First-principles data

crystal & space group & system & theory & result & observed \\
\hline
YCI & No. 12 & - & r2SCAN+rVV10 & area-normalized exfoliation energy 15.0 meV Å⁻² & - \\
CoNiSi & No. 62 & - & DFT (r2SCAN) & calculated E$_{gap}$ 0.00 eV & - \\
Cu–0.088% Zr with a grain size of 150 nm and Σ5(310) grain boundaries & - & - & PBE segregation energy in McLean's isotherm & residual solute concentration in the matrix 0.011 at% & - \\
CeCoSi & No. 129 & - & DFT (PBE) & volume 18.3 A^3/atom & - \\
Cs$_{4}$LiSiO$_{4}$ (110) & No. 82 & - & DFT (PBE) & surface energy γ 0.03 J/m2 & - \\
osmium (Os) & No. 194 & (10$\bar{1}$0) slab & DFT (PBE) & electron work function 5.05 eV & work function 5.34 eV (single crystal, (10-10) face) \\
Ba2PbUO6 & P21/c & - & hybrid DFT (HSE06) & calculated E$_{g}$^dir 3.00 eV & - \\
LuIn & No. 123 & - & DFT (PBE) & volume 25.2 A^3/atom & - \\
Li-doped (10^18.3 cm⁻³) CuI alloyed with 25% CuBr and grown at 265 °C with an anion share of 1 & - & - & HSE (33% exact exchange) defect energies in mass action & log₁₀(p/cm⁻³) 20.56 & - \\
CeNiSn & Pnma & - & DFT (PBEsol) & heat of formation -0.58 eV per atom & - \\
Zr$_{3}$Mo$_{2}$Ga$_{3}$B & No. 193 & - & DFT (r2SCAN) & volume 16.3 A^3/atom & - \\
ordered Mg$_{0.5}$Zn$_{0.5}$Te & No. 122 & - & hybrid DFT (HSE06) & calculated E$_{g}$^dir 2.77 eV & - \\